DFT results

the gas-phase ligand exchange TaH(CH3)3Cl + BH3 → TaH2(CH3)3 + BH2Cl by PBE0-D3(BJ)//ωB97X-D3(BJ) (remark: not checked against measurements) → reaction enthalpy at 298 K 76.1 kJ/mol
amorphous InGaO_x (In/Ga = 1/2), Ga atom (bonded to 4 O; 3.59 Å from the defect) at an O vacancy holding two H (charge 0; as two H on metals; the missing O was bonded to 2 In and 1 Ga; nearest metals Ga at 1.9 Å, Ga at 2.7 Å, In at 2.9 Å, Ga at 3.2 Å and In at 3.3 Å) by r²SCAN (remark: such values missed their lab check; a learned potential made the glass; the sign means little, as η is near 1) → quadrupole coupling C_Q of ⁷¹Ga -23.4 MHz, field-gradient asymmetry η 0.92
GaN (gallium mononitride), Fe_Ga–Be_i complex, ground-state configuration in each charge state by DD-r²SCAN (remark: not checked against measurements) → lowest principal value of the elastic dipole (positive if it expands the crystal) (charge 0) 8.9 eV, middle principal value of the elastic dipole (positive if it expands the crystal) (charge 0) 14.1 eV, highest principal value of the elastic dipole (positive if it expands the crystal) (charge 0) 18.3 eV
clean GaAs(111)B(2×2) slab, neutral Mg atom on Ga's site, cell cross-section 1.66 nm² parallel to the surface by rev-vdW-DF2//r²SCAN+rVV10 (remark: r2SCAN+rVV10 missed its lab check; may include the trapping of the dopant's carrier) → segregation energy from the sixth atomic layer to the second atomic layer (negative if favourable) 0.19 eV, segregation energy from the sixth atomic layer to the fourth atomic layer (negative if favourable) -0.09 eV